DFT (PBEsol) run on LiSrBi [P6_3/mmc] finished: elastic constant C13 = 18.61 GPa, elastic constant C33 = 43.48 GPa, elastic constant C44 = 28.72 GPa, median energy of the optical transitions = 2.519 eV, Poisson's ratio (Hill average) = 0.176, longitudinal speed of sound in a polycrystal = 3.385 km/s
r2SCAN+SOC run on ordered Ba0.5Sr1.5Zn [P4mm], ε_[001] = +1%, uniaxial finished: calculated band gap = 0.0 eV
DFT-LDA run on Pb5STe4 [R-3m] (remark: doubtful: it includes the strain energy of another functional's geometry) finished: formation energy = -0.4 eV/atom
HSEsol+SOC run on Hf2ZrRh [P4/mmm], ε_[110] = -1.6%, uniaxial finished: volume = 19 Å³/atom
HSE06 hybrid DFT run on SrAlGaGe2 [I-4m2] finished: density of states within about 0.2 eV of the Fermi level = 0.165 states/eV per atom
r2SCAN meta-GGA run on GaAl3As2PSb [Pm], under biaxial strain of +1% in the (001) plane, other dimensions fixed finished: energy relative to the unstrained cell = 2.562 meV/atom, mean in-plane stress, positive in tension = 1.685 GPa
r2SCAN meta-GGA run on MnIn [P6/mmm], ε_[11-20] = -2%, uniaxial finished: lattice constant a = 5.601 Å, lattice constant c = 4.711 Å, density = 6.692 g/cm³, mean distance to the nearest neighbour = 2.781 Å, shortest distance from In to its first shell of neighbours = 2.747 Å, longest distance from In to its first shell of neighbours = 3.218 Å
SevenNet-0 (machine-learned potential) run on SrPdPt2O6 [Cmmm], (100) biaxial strain, ε = +3% (remark: without LO-TO splitting) finished: highest zone-center phonon = 640 cm-1
GW (G0W0 from HSE06) run on gamma-copper(I) bromide finished: calculated band gap = 2.3 eV [experiment: band gap = 2.94 eV (cubic, 293 K)]
r2SCAN meta-GGA run on Zn2GeSiSb3As [P1] finished: formation energy = -0.1 eV/atom
r2SCAN meta-GGA run on GaAl5As6 [P-4m2], on the lattice of GaAl5P6 finished: calculated band gap = 1.6 eV
MGGAC run on Cs5ClI4 [Immm], on the lattice of Rb5ClI4 finished: calculated band gap = 5.1 eV
r2SCAN meta-GGA run on ZrVN [P3m1] finished: volume = 13 Å³/atom
DFT (PBEsol) run on InGa2BP3Sb [Amm2] finished: bulk modulus = 80 GPa
r2SCAN+rVV10 run on GeSc2STe3 [R3m] finished: lowest optical phonon at the zone centre (negative if imaginary) = 35.47 cm⁻¹
PET-OMAD-S (machine-learned potential) run on stannite Ag2CdSnSe4 finished: formation energy = -0.3 eV/atom [experiment: Ag2CdSnSe4 (orthorhombic, Cmc21): formation enthalpy = -300.8 kJ/mol (298 K, EMF)]
HSE06 hybrid DFT run on Bi2Ir [Fm-3m] finished: calculated band gap = 0.0 eV [experiment: Bi2Ir (phase not stated): band gap = 0 eV (a metal, no gap)]
r2SCAN+D3(BJ)-ATM run on CeSnO4 [P4/mmm] finished: calculated band gap = 1.2 eV
BEEF-vdW run on BaTeSe2 [P4mm], (001) biaxial strain, ε = +1% (remark: doubtful: the k-points may have missed a band edge, or a crossing of bands) finished: density of states within about 0.2 eV of the Fermi level = 0.055 states/eV per atom
mBEEF run on Ba2SrIn [P4/mmm] finished: density of states within about 0.2 eV of the Fermi level = 0.769 states/eV per atom, mean Fermi velocity = 3.095 10⁵ m/s
DFT (PBEsol) run on Fr2AgBiBr6 [Fm-3m] finished: volume = 35 Å³/atom
DFT-LDA run on Mn2GeTe4 [I-42m] finished: largest spin moment on one atom = 4.253 μB
HSE06 hybrid DFT run on ScInGa2N4 [R-3m], -1.2% biaxial strain in the (0001) plane finished: calculated band gap = 2.6 eV
PET-MAD-S 1.6 (machine-learned potential) run on MoRu5Si4 [P4/mmm] finished: formation energy = -0.5 eV/atom
r2SCAN meta-GGA run on CaRu2Ge2 [I4/mmm] finished: resistivity at 300 K = 27 μΩ cm
DD-r2SCANH run on HfSnO4 [C2/c] finished: calculated band gap = 5.9 eV
HSE06 hybrid DFT run on YIn2GaN4 [Pm] (remark: without LO-TO splitting) finished: highest zone-center phonon = 653 cm-1
DFT-LDA run on Mg2CdZn2O5 [I-4m2] finished: volume = 12 Å³/atom
HSE06 hybrid DFT run on RuNi2Ag [R-3m] finished: calculated band gap = 0.0 eV
PET-OMAD-S+D3(BJ) (machine-learned potential) run on HfSn2S4Se2 [Cm], +2.4% biaxial strain in the (001) plane (remark: without LO-TO splitting) finished: highest zone-center phonon = 310 cm-1
DFT-LDA run on Ca3Mg [Pm-3m] finished: formation energy = 0.0 eV/atom
rSCAN run on Ti3Mo2Rh [P4/mmm] (remark: doubtful: it includes the strain energy of another functional's geometry) finished: formation energy = -0.4 eV/atom